DFT results

NiZrGeAs (space group P4/nmm) (+2.25% [110]/[001] shear strain) was studied in DFT (LDA), where its near-Fermi-level density of states (DOS, window half-width ≈ 0.2 eV) equals 0.806 states/eV per atom and its maximum local spin moment equals 0.000 μ_B.
Ti2Nb4Ni9 (space group C2/m) was studied in hybrid DFT (HSE06), where its near-Fermi-level density of states (DOS, window half-width ≈ 0.4 eV) equals 0.646 states/eV per atom.
Ba5Hg (space group C2/m) was studied in SOGGA, where its calculated bandgap energy equals 0.00 eV.
Within DFT (LDA), PuRu (space group Pm-3m) (under uniaxial strain of +2.4% in the [110] direction, other dimensions fixed) (remark: doubtful) is found to have a magnetic moment per atom of 2.13 μ_B/atom.
SrAgSn (space group P-62m) was studied in vdW-DF2, where its near-Fermi-level density of states (DOS, window half-width ≈ 0.2 eV) equals 0.485 states/eV per atom.
Within PET-OMat-S (machine-learned potential), Ba4PbBr10 (space group I4/m) is found to have a formation energy of -2.11 eV/atom.
Within optPBE-vdW, MgSc2GeO6 (space group P-6m2) is found to have a formation energy of -2.92 eV/atom.
PbHfS3 (space group Pm-3m) was studied in hybrid DFT (HSE06), where its formation energy equals -1.02 eV/atom.
Within HSE06+D3, C5FeO5 (space group C2/c) (at a pressure of 8 GPa) is found to have a calculated bandgap energy of 4.65 eV.
ZrSn2O6 (space group P-31m) was studied in mBJ (remark: doubtful), where its m_h* (harmonic average over directions) equals 1.944 m_0.
Within LDA (VWN), Pt2Ni3B2 (space group C2/m) (at a pressure of 3 GPa) is found to have a near-Fermi-level density of states (DOS, window half-width ≈ 0.2 eV) of 0.481 states/eV per atom.
Mg2Sc3AlO8 (space group R-3m) was studied in SevenNet-l3i5 (machine-learned potential) (remark: without LO-TO splitting), where its highest-frequency Γ mode without LO–TO splitting equals 625 cm⁻¹.
TaNb4Ru5 (space group P2/m) (at 5 GPa) was studied in revTPSS, where its near-Fermi-level density of states (DOS, window half-width ≈ 0.2 eV) equals 0.664 states/eV per atom.
Within vdW-DF3-opt2, NaCdPbSb (space group F-43m) is found to have a bulk elastic modulus of 34 GPa.
Mg2PbZnTe4 (space group Cm) (on the lattice of Mg2CdZnTe4) was studied in GW (G0W0 from HSE06), where its calculated bandgap energy equals 1.28 eV.
dipotassium pentaselenide (K2Se5) (space group C2/m) was studied in DFT-PBEsol, where its volume per atom equals 27.7 A^3/atom.